Calculated properties

We ran B2GP-PLYP-D3(BJ)//ωB97X-D3(BJ) on the gas-phase dissociative electron attachment e⁻ + MoCp(CO)(NO) → Mo(CO)(NO)⁻ + Cp (remark: not checked against measurements) and found that its 0 K thermochemical threshold energy is 3.67 eV. We ran ωB97M-V//ωB97X-D3(BJ) on the gas-phase dissociative ionization e⁻ + ZnH(OEt) → ZnH + OEt⁺ (rearranged) + 2 e⁻ (remark: not checked against measurements) and found that its 0 K thermochemical threshold energy is 9.93 eV. We ran ωB97M-V//ωB97X-D3(BJ) on the gas-phase ion-pair dissociation e⁻ + SiHFCl2 → SiFCl2⁺ + H⁻ + e⁻ (remark: not checked against measurements) and found that its 0 K thermochemical threshold energy is 11.32 eV. We ran r²SCAN-D4//ωB97X-D3(BJ) on the gas-phase ion-pair dissociation e⁻ + BHCl2 → BCl2⁺ + H⁻ + e⁻ (remark: not checked against measurements) and found that its 0 K thermochemical threshold energy is 11.01 eV. When the gas-phase dissociative ionization e⁻ + AlMe2(OtBu) → AlMe(OtBu)⁺ + CH3 + 2 e⁻ is calculated with ωB97M-V//ωB97X-D3(BJ) (remark: not checked against measurements), the 0 K thermochemical threshold energy is 9.70 eV. We ran r²SCAN-D4//ωB97X-D3(BJ) on the gas-phase dissociative ionization e⁻ + SnCl3(NMe2) → SnCl2(NMe2)⁺ + Cl + 2 e⁻ (remark: not checked against measurements) and found that its 0 K thermochemical threshold energy is 11.24 eV. When the gas-phase DEA reaction WOF4(AsH3) + e⁻ → WOF3(AsH3) + F⁻ is calculated with ωB97M-V//ωB97X-D3(BJ) (remark: not checked against measurements), the 0 K thermochemical threshold energy is 1.72 eV. We ran B2GP-PLYP-D3(BJ)//ωB97X-D3(BJ) on the gas-phase dissociative ionization e⁻ + MoF4Cl → MoF4 + Cl⁺ + 2 e⁻ (remark: not checked against measurements) and found that its 0 K thermochemical threshold energy is 15.57 eV. When the gas-phase dissociative ionization e⁻ + CrO2(NH2)2 → CrO2(NH2) + NH2⁺ + 2 e⁻ is calculated with r²SCAN-D4//ωB97X-D3(BJ) (remark: not checked against measurements; the double hybrid and the other functionals disagree; a structure keeps a stray imaginary mode), the 0 K thermochemical threshold energy is 13.99 eV. We ran ωB97M-V//ωB97X-D3(BJ) on the gas-phase ion-pair formation e⁻ + TiEtCl3 → TiEtCl2⁺ + Cl⁻ + e⁻ (remark: not checked against measurements) and found that its 0 K thermochemical threshold energy is 8.21 eV. When the gas-phase ion-pair formation e⁻ + RuClBr → RuBr⁺ + Cl⁻ + e⁻ is calculated with ωB97M-V//ωB97X-D3(BJ) (remark: not checked against measurements), the 0 K thermochemical threshold energy is 8.38 eV. When the gas-phase dissociative ionization e⁻ + IrCp(C2H4) → IrCp + C2H4⁺ + 2 e⁻ is calculated with ωB97M-V//ωB97X-D3(BJ) (remark: not checked against measurements; unsure, as CCSD(T) disagrees), the 0 K thermochemical threshold energy is 13.07 eV. We ran B2GP-PLYP-D3(BJ)//ωB97X-D3(BJ) on the gas-phase dissociative ionization e⁻ + InMe2(OH2) → InMe(OH2) + CH3⁺ + 2 e⁻ (remark: not checked against measurements) and found that its 0 K thermochemical threshold energy is 10.82 eV. We ran ωB97M-V//ωB97X-D3(BJ) on the gas-phase dissociative electron attachment e⁻ + SbPhCl2 → SbPhCl⁻ + Cl (remark: not checked against measurements) and found that its 0 K thermochemical threshold energy is 1.69 eV. When the gas-phase dissociative ionization e⁻ + SnMe3(NCO) → SnMe2(NCO)⁺ + CH3 + 2 e⁻ is calculated with B2GP-PLYP-D3(BJ)//ωB97X-D3(BJ) (remark: not checked against measurements), the 0 K thermochemical threshold energy is 9.84 eV. When the gas-phase dissociative ionization e⁻ + Hf(OEt)3 → Hf(OEt)2 + OEt⁺ (rearranged) + 2 e⁻ is calculated with ωB97M-V//ωB97X-D3(BJ) (remark: not checked against measurements), the 0 K thermochemical threshold energy is 11.00 eV.